Simulation summary

Calculations on interstitial H diffusion in Fe (No. 229) (ferromagnetic, at the highest saddle for diffusion in three dimensions, H next to 5 Fe) with RPBE yield a d_min(H-Fe) of 1.62 angstrom, a separation of the hydrogen atom from the closest ideal H-neighboring iron lattice site of 1.48 angstrom and a jump length of H of 1.01 angstrom.